First-principles data

[HSE06] wurtzite gallium mononitride, arsenic on the nitrogen site, neutral charge state: d(As–Ga) for the 3 closest Ga atoms = 2.23 Å, stretching force constant between arsenic and each of its 3 nearest gallium atoms = 13.9 eV/Å², interatomic distance r(As–Ga) to the 4th closest Ga atom = 2.26 Å, k_stretch(As–Ga) for the 4th nearest Ga = 12.4 eV/Å²